Compound	Space group	System	Functional	Remark	Result
aqueous cleavage of the Si-Si bond of Si(NH2)3-SiH3 (a cluster model of silicon-rich nitride) by HF	-	3 additional explicit water molecules, 1 M etchant, associative mechanism	ωB97M-V/SMD//B3LYP-D4	this method missed its lab check	G_rel of the reactant complex (RC) at 25 °C, with the infinitely separated reactants set to zero 5.3 kJ mol⁻¹; ΔG‡(TS1) vs. separated reactants (Si–O formation, 25 °C) 21.3 kJ mol⁻¹; Gibbs free energy at 25 °C of adduct intermediate Int1 referenced to the infinitely separated reactants -1.1 kJ mol⁻¹; free energy of the second transition state (2 hydrogen transfers) with respect to the isolated reactants at 25 °C 16.8 kJ mol⁻¹; G_rel of intermediate 2 (adduct, 25 °C, reference: reactants at infinite separation) -7.1 kJ mol⁻¹; Gibbs free energy of TS3 (2 H transfers) relative to the separated reactants at 25 °C 4.8 kJ mol⁻¹
bixbyite In2O3	Ia-3	Bi on In's site, in its lowest form at each charge	DFT (r2SCAN)	not checked against measurements	relaxation volume of the defect with charge +2, electron chemical potential at the VBM 5.1 Å^3; relaxation volume (charge state +2, electron reservoir at the CBM) 15.9 Å^3; biaxial strain coefficient of the formation energy ((001) plane, tensile strain positive) in charge state +2, Fermi energy at the valence-band maximum -54 meV/%; minimum ∂E_form/∂ε over orientations, uniaxial tension along [110] with lateral relaxation, charge state +2, Fermi level at E_v -32 meV/%; formation energy change per unit tensile strain under [110] uniaxial stress, highest value over orientations, q = +2, E_F at the valence band maximum -4 meV/%